r2SCAN with HSE06 band edges predicts that the TaRh3–GaAs(001) interface (remark: this method failed its lab check) has an n-SBH of 0.57 eV and a p-SBH of 0.66 eV.

HSE06 + spin-orbit coupling predicts that the junction between In0.25Al0.6875Ga0.0625P and GaAs, coherently strained to (110)-oriented In0.25Al0.75P has a conduction band offset (GaAs relative to In0.25Al0.6875Ga0.0625P) of 0.178 eV, a valence band offset (In0.25Al0.6875Ga0.0625P relative to GaAs) of -0.971 eV, a calculated band gap of In0.25Al0.6875Ga0.0625P of 2.202 eV and a calculated band gap of GaAs of 1.409 eV.

r2SCAN+rVV10 with HSE06 band edges gives a film of tetragonal CoPt(001) on orthorhombic SrCO3(100) (remark: this method failed a lab check: a barrier's change between two metals on one substrate) an n-SBH of 2.26 eV and a p-SBH of 4.15 eV.

r²SCAN predicts that the TiZn2–AlN(000-1) interface has an interfacial energy γ of 2.02 J m-2.